MACE-MPA-0 (machine-learned potential) predicts that trigonal Ba-La-Zn-In compound BaLaZn₃In in P3m1, #156 has a formation energy of -0.4 eV/atom.